## Ta$_6$CN$_2$(10$\bar{1}$0) surface (P$\bar{3}$1m, No. 162)
DFT-PBEsol results
vacuum work function: 3.91 eV

## Pd6Zn2B (Fm-3m), (111) surface
DFT (r2SCAN) results
vacuum work function: 4.66 eV

## TaSc$_4$N$_5$(105) surface (Immm, No. 71)
DFT (r2SCAN) results
vacuum work function: 2.33 eV

## CsAlSi (P4/nmm), (001) surface
r2SCAN+rVV10 results
vacuum work function: 1.56 eV

## Ta$_3$ZrN$_6$(20$\bar{1}$) surface (P2$_1$/m, No. 11)
DFT (r2SCAN) results
vacuum work function: 3.99 eV

## Al$_3$Ac(11$\bar{2}$0) surface (P6$_3$/mmc, No. 194)
DFT (r2SCAN) results
vacuum work function: 3.41 eV

## PdTaO4 (Cmmm, #65), (010) surface plane
DFT (r2SCAN) results
vacuum work function: 6.13 eV

## Mo$_2$VN$_5$(023) surface (Cmcm, No. 63)
r2SCAN+rVV10 results
vacuum work function: 5.15 eV